V diffusion along the (10-12)[1-210] symmetric tilt grain boundary in hcp Ru by PBEsol (remark: the same calculation in r2SCAN missed its lab check) => energy of substitutional V relative to the lowest-energy V configuration there 0.00 eV, energy of substitutional V paired with an Ru-site vacancy, relative to the lowest-energy V state there 1.69 eV, energy penalty for V as an interstitial or interstitialcy relative to its most stable state there 3.67 eV